DFT results

LDA gives ZrO2 in the antipolar orthorhombic phase, space group Pbca (No. 61) (clamped to the polar phase's (001) plane at +2% biaxial strain, in its own lowest orientation) (remark: not checked against measurements) a shortest edge of the pseudocubic cell of 4.902 Å, a middle edge of the pseudocubic cell of 5.117 Å and a longest edge of the pseudocubic cell of 5.318 Å.